Calculated properties

| Formula | Symmetry | Functional | Remark | Result |
|---|---|---|---|---|
| AlCu2GaY | Imm2 | DFT (r2SCAN) | - | width of the energy range where the principal components of Re ε differ in sign 0.00 eV; average interband contribution to Im(ε) in the 800–2500 nm range 29 |
| TiPd5Sn | P4/mmm | DFT (r2SCAN) | - | average interband contribution to Im(ε) in the 800–2500 nm range 34 |
| AgCuMg3PdY3 | P-6 | DFT (r2SCAN) | - | perceptual lightness L* 84; CIELAB a* (+ red, − green) -3; CIELAB yellow-blue coordinate b* 10; CIELAB chroma C* 10 |
| Rb2TaCl6 | I4/mmm | hybrid DFT (HSE06) | - | calculated band gap 1.37 eV |
| La5PdAu2 | Pbam | DFT (r2SCAN) | - | (ρλ)_max (worst transport axis) 32.2 ×10⁻¹⁶ Ω m² |
| MnO4Pt | P21/c | r2SCAN+U | - | Néel point 49 K; T_ord (mean field) 72 K; Curie–Weiss θ -16 K; magnon band width 21 meV; highest magnon speed 5.6 km s⁻¹; minimum magnon velocity v_min 1.7 km s⁻¹ |
| AgPPd5 | P4/mmm | DFT (r2SCAN) | - | Bader volume averaged over Pd sites 15.9 Å^3; Bader volume averaged over Ag sites 15.4 Å^3; Bader volume averaged over P sites 12.0 Å^3 |
| BrCl6K2Nb | P1 | r2SCAN+rVV10 shifted to the HSE06 gap | - | refractive index at 589 nm at 14° to the c axis 1.57; index of refraction at 589 nm along a principal axis tilted 8° from a 1.79; index of refraction at 589 nm for light polarized almost perpendicular to the ac-plane 1.89 |
| Ga2H12N3O12P3 | C2/c | hybrid DFT (HSE06) | - | calculated direct gap Eg^dir 6.24 eV; calculated SOC-corrected band gap 6.24 eV |
| Ca2CuPd2 | C2/c | DFT (r2SCAN) | - | shortest Pd–Cu distance 2.55 angstrom; shortest Ca–Pd distance 2.96 angstrom |
| Co2IrW | Cmcm | DFT (r2SCAN) | - | shortest W–Co distance 2.53 angstrom; shortest Co–Ir distance 2.55 angstrom |
| Pd4Th3 | R-3 | DFT (r2SCAN) | - | 400–700 nm absorption cross section per volume of a sphere in water in the small-particle limit 18 μm²/μm³; 700–1350 nm absorption cross section per volume of a sphere in water in the small-particle limit 5.3 μm²/μm³ |
| Al3SnTi12 | Pmmm | DFT (r2SCAN) | - | formation energy per atom -0.25 eV per atom |
| Ga2Rh4Y | Pnma | DFT (r2SCAN) | - | formation energy per atom -0.75 eV per atom |
| Rb2HgAcF8 | P-1 | DFT (r2SCAN) | - | Hg-projected spin moment magnitude from a calculation with spin-orbit coupling 0.32 Bohr magnetons; total spin moment (SOC included) 0.97 μB per formula unit |
| GaPd2Pt3 | C2/m | DFT (r2SCAN) | - | density of states at the Fermi level with spin-orbit coupling 0.86 per eV per atom |
| Ta2CP | P63/mmc | DFT (r2SCAN) | metallic, and in good metals electrons carry most of the heat | bulk/shear modulus ratio 1.61; speed of sound (longitudinal) 6.07 km s⁻¹; transverse acoustic velocity 3.54 km s⁻¹; average sound velocity 3.92 km s⁻¹; Debye temperature 491 K; minimum lattice thermal conductivity 1.3 W m⁻¹ K⁻¹ |
| Au2CaGe | Cmcm | DFT (r2SCAN) | - | wavelength at the reflectance minimum 630 nm; reflectivity at the dip wavelength 43 % |
| Y4Ru3Ga | P4/mmm | DFT (r2SCAN) | - | Y-4d N(EF) per eV per Y atom 0.42; Ru-4d N(EF) per eV per Ru atom 0.51; Ga-4s N(EF) per eV per Ga atom 0.058; Ga-4p N(EF) per eV per Ga atom 0.47 |
| F8K2NpSr | Pmmm | r2SCAN+U | - | E_above_hull 32 meV atom⁻¹; density 4.58 g/cm3 |
| AuGaY | Pnma | DFT (r2SCAN) | - | mean atomic volume 20.6 Å³/atom |
| Ba2HfO6Ti | Fm-3m | DFT (r2SCAN) | - | mean atomic volume 13.6 Å³/atom |
| KIO3 | R3 | r2SCAN+SOC | - | spin splitting of the valence band 47 meV; spin-splitting coefficient αVB 0.34 eV Å; magnitude of the conduction-band spin splitting 56 meV; CB spin-splitting coefficient α 0.68 eV Å |
| Ca3Mg2Ni7 | R-3m | DFT (r2SCAN) | - | interband contribution to ε2 at 0.5 eV 80; interband contribution to ε2 at 0.75 eV 54; interband contribution to ε2 at 1 eV 52; interband contribution to ε2 at 1.25 eV 32; interband contribution to ε2 at 1.5 eV 23; interband contribution to ε2 at 2 eV 15 |
| CuGaIrPd | F-43m | DFT (r2SCAN) | - | unscreened free-carrier plasma energy ħω_p 5.43 eV; lowest plasmon frequency 18.61 eV; localized surface plasmon resonance quality factor −ε1/ε2 at 633 nm 0.12; solar absorptance at zero transmittance 41 %; VLT (10 nm film) 25 %; average interband contribution to Im(ε) in the 800–2500 nm range 28 |
| KO7P2V | P21/c | r2SCAN+U | - | O 2p orbital occupancy per atom 5.0; centre of gravity of the occupied O 2p states with respect to the top of the valence band -4.53 eV |
| Cu3Sb2 | Ibam | DFT (r2SCAN) | - | Cu-3d N(EF) per eV per Cu atom 0.13; Sb-5s N(EF) per eV per Sb atom 0.037; Sb-5p N(EF) per eV per Sb atom 0.63 |
| Ba3Ni2Sn7 | Cmmm | DFT (r2SCAN) | - | mean Bader charge on barium atoms 1.17 e; mean Bader charge on nickel atoms -0.49 e; mean Bader charge on tin atoms -0.36 e |
| Ba4P4Si | P42/nmc | r2SCAN+rVV10 | - | mean atomic volume 30.7 Å³/atom |
| Au3Sn4 | C2/m | DFT (r2SCAN) | - | 400–700 nm absorption cross section per volume of a sphere in water in the small-particle limit 11 μm²/μm³; 700–1350 nm absorption cross section per volume of a sphere in water in the small-particle limit 2.7 μm²/μm³ |
| Hf2MgZn3 | P4/mmm | DFT (r2SCAN) | - | shortest Mg–Zn distance 2.82 angstrom; shortest Hf–Zn distance 2.88 angstrom |
| MgMnO3 | Pnma | r2SCAN+U | - | E_above_hull 71 meV atom⁻¹; density 4.64 g/cm3 |